Calculated properties

- AsLiSr (space group Pnma), (001)-oriented surface: r2SCAN+rVV10 surface energy σ 0.86 J/m²
- Sc3MgAu4 (space group R-3m): r2SCAN+rVV10 cell volume per atom 18.7 Å³ per atom
- AgCuHgS4Sn (space group I-4): Boltzmann equation in r2SCAN fractional contribution of intermode tunnelling to κ_ph at T = 300 K from the phonon Boltzmann equation in r2SCAN 10.79 %, average phonon linewidth-to-frequency ratio at 300 K from the Boltzmann transport equation with r2SCAN 4.02 %
- orthorhombic BeSiN2 (space group Pna21): G₀W₀@r2SCAN theoretical lowest direct QP bandgap (G0W0, before subtracting the exciton binding energy) 7.58 eV